Formula, Space group, Case, Functional, Remark, "b(⁹¹Zr) (axial hf coupling, A∥ = a + 2b) [MHz]"
monoclinic ZrO2, P21/c, "Ni on Zr's site, charge +1, spin 1/2, about C1 symmetry, nucleus: Zr with 7 O at 2.04 to 2.26 Å, 4.23 Å from the atom with the most spin", HSE06, "hardly checked against measurements for such a metal; a lower, rearranged state exists; the isotropic part lacks core polarization", -0.28
ordered Hf0.5Zr0.5O2, "Pc, no. 7", "magnesium-for-hafnium substitution paired with a strontium-for-hafnium substitution, polar orthorhombic phase, Hf and Zr in alternate (001) planes, charge -1, spin 1/2, about C1 symmetry, nucleus: Zr with 7 O at 2.04 to 2.50 Å, 3.46 Å from the atom with the most spin", r2SCAN on HSE06 geometries, this charge is never the stable one; the isotropic part lacks core polarization; in a test radical the isotropic part was over 25% off the all-electron value, -0.51